First-principles data

With r²SCAN+rVV10, we obtain for P-31m PbSb2O6(10-11) covered by P63/mcm Nb5N6(10-12) (remark: this method failed a lab check: work of separation) a work of separation of 2.41 J/m^2.
Calculations on P63/mmc YCuO2(10-10) covered by C2/c BiVO4(010) with r²SCAN+rVV10 yield a work of separation of 1.18 J/m^2, a minimum distance across the interface d_min of 2.28 Å and an interface dipole barrier of 1.24 eV.
Calculations on R3m CsGeI3(11-20) covered by Fm-3m NaBr(100), coincidence cell 2 with r²SCAN+rVV10 yield a work of separation of 0.126 J/m^2, a minimum distance across the interface d_min of 3.13 Å and an interface dipole barrier of 0.121 eV.
Calculations on Pbam Bi2Al4O9(010) on P-4m2 Ga2AsP(100) [zincblende (110)] with r²SCAN+rVV10 yield a work of separation of 0.559 J/m^2, a minimum distance across the interface d_min of 1.90 Å and an interface dipole barrier of -1.29 eV.
Calculations on Fm-3m ZrO2(111) covered by Fm-3m Pt(111), coincidence cell 2 with r²SCAN+rVV10 (remark: this method failed a lab check: work of separation) yield a work of separation of 1.07 J/m^2.
With r²SCAN+rVV10, we obtain for P63/mcm Zr5Si3(10-10) covered by R-3c LaCuO3(10-14) a work of separation of 5.07 J/m^2, a minimum distance across the interface d_min of 1.72 Å and a contact potential difference of 1.96 eV.
Calculations on Pm-3m SrTiO3(110) on Pnma GeSe(001) with r²SCAN+rVV10 yield a work of separation of 0.563 J/m^2, a minimum distance across the interface d_min of 1.84 Å and an interface dipole barrier of -0.0673 eV.
With r²SCAN+rVV10, we obtain for I4/mcm Pt3Ge(101) on R-3 NaBiO3(0001) (remark: this method failed a lab check: work of separation) a work of separation of 1.65 J/m^2.
Calculations on P63/mmc Co(0001) covered by Im-3m W(110), coincidence cell 2 with r²SCAN+rVV10 yield a work of separation of 5.40 J/m^2, a minimum distance across the interface d_min of 2.53 Å and a contact potential difference of 0.00195 eV.
Calculations on I-43d Bi4Ge3O12(100) covered by P63/mmc Cr2AlC(0001) with r²SCAN+rVV10 (remark: this method failed a lab check: work of separation) yield a work of separation of 2.62 J/m^2.
With r²SCAN+rVV10, we obtain for F-43m GaP(110) covered by Fm-3m ThO2(110) a work of separation of 1.38 J/m^2, a minimum distance across the interface d_min of 1.96 Å and an interface dipole barrier of -3.26 eV.
Calculations on Fm-3m InTe(100) covered by P42/mnm RuO2(110) with r²SCAN+rVV10 yield a work of separation of 1.29 J/m^2, a minimum distance across the interface d_min of 2.07 Å and a contact potential difference of 1.11 eV.
With r²SCAN+rVV10, we obtain for R-3m Ba3P2O8(0001) on R-3m Sr3P2O8(0001) a work of separation of 1.38 J/m^2, a minimum distance across the interface d_min of 2.75 Å and an interface dipole barrier of -0.385 eV.
Calculations on F-43m InAs(100) covered by Fm-3m YP(100) with r²SCAN+rVV10 (remark: this method failed a lab check: work of separation) yield a work of separation of 0.661 J/m^2.
Calculations on P21/c LaVO4(010) covered by Fm-3m CaF2(111) with r²SCAN+rVV10 yield a work of separation of 0.571 J/m^2, a minimum distance across the interface d_min of 2.35 Å and an interface dipole barrier of -0.190 eV.
Calculations on P63/mmc K3P(10-10) covered by C2/m NiPS3(001) with r²SCAN+rVV10 yield a work of separation of 0.472 J/m^2, a minimum distance across the interface d_min of 3.08 Å and an interface dipole barrier of 2.77 eV.
With r²SCAN+rVV10, we obtain for Fm-3m Mg2Ge(111) on F-43m ZnSe(110) a work of separation of 0.637 J/m^2, a minimum distance across the interface d_min of 2.53 Å and an interface dipole barrier of -1.49 eV.
With r²SCAN+rVV10, we obtain for I41/amd HfSiO4(110) covered by Fm-3m RbCl(100) a work of separation of 0.313 J/m^2, a minimum distance across the interface d_min of 2.64 Å and an interface dipole barrier of -1.72 eV.
Calculations on R-3m LiCoO2(10-14) covered by Fm-3m LiF(100) with r²SCAN+rVV10 yield a work of separation of 1.58 J/m^2, a minimum distance across the interface d_min of 1.96 Å and an interface dipole barrier of -0.870 eV.
With r²SCAN+rVV10, we obtain for P63/m Ba4Ta2O9(10-10) covered by F-43m InAs(110) a work of separation of 0.642 J/m^2, a minimum distance across the interface d_min of 2.15 Å and an interface dipole barrier of 2.10 eV.
Calculations on Fm-3m Au(111) on R-3c NdAlO3(0001), fit 4 with r²SCAN+rVV10 (remark: this method failed a lab check: work of separation) yield a work of separation of 0.670 J/m^2.
With r²SCAN+rVV10, we obtain for Pm-3m CsPbF3(100) covered by P42/mnm SnO2(100) a work of separation of 0.528 J/m^2, a minimum distance across the interface d_min of 2.05 Å and an interface dipole barrier of 1.95 eV.
With r²SCAN+rVV10, we obtain for Pnma BiCuS2(001) covered by Fm-3m MgO(100) a work of separation of 0.368 J/m^2, a minimum distance across the interface d_min of 2.70 Å and an interface dipole barrier of -0.0904 eV.
With r²SCAN+rVV10, we obtain for Fm-3m Ni(110) on F-43m CdSe(110) (remark: this method failed a lab check: work of separation) a work of separation of 1.93 J/m^2.
With r²SCAN+rVV10, we obtain for Fm-3m BaF2(110) covered by P42/mnm IrO2(100) (remark: this method failed a lab check: work of separation) a work of separation of 0.960 J/m^2.
Calculations on P42/mnm TiO2(100) covered by Fm-3m LiI(100) with r²SCAN+rVV10 yield a work of separation of 0.187 J/m^2, a minimum distance across the interface d_min of 2.07 Å and an interface dipole barrier of 0.617 eV.
Calculations on Cmcm Sr2Ta2O7(010) covered by P63/mmc PtSn(10-10) with r²SCAN+rVV10 (remark: this method failed a lab check: work of separation) yield a work of separation of 0.891 J/m^2.
With r²SCAN+rVV10, we obtain for Fm-3m BaS(100) on P42/mnm MgH2(100) a work of separation of 0.591 J/m^2, a minimum distance across the interface d_min of 2.45 Å and an interface dipole barrier of -2.11 eV.
Calculations on P2/c InTaO4(110) covered by Fd-3m La2Hf2O7(110) with r²SCAN+rVV10 yield a work of separation of 1.59 J/m^2, a minimum distance across the interface d_min of 2.08 Å and an interface dipole barrier of -1.13 eV.
With r²SCAN+rVV10, we obtain for R-3c Ga2O3(0001) covered by Fm-3m BaF2(111) a work of separation of 0.821 J/m^2, a minimum distance across the interface d_min of 1.95 Å and an interface dipole barrier of -1.27 eV.
Calculations on Ia-3 La2O3(110) covered by Fm-3m Pt(110) with r²SCAN+rVV10 (remark: this method failed a lab check: work of separation) yield a work of separation of 1.99 J/m^2.
With r²SCAN+rVV10, we obtain for I-42d CdGeAs2(110) covered by P6/mmm YGa2(10-11) (remark: this method failed a lab check: work of separation) a work of separation of 1.51 J/m^2.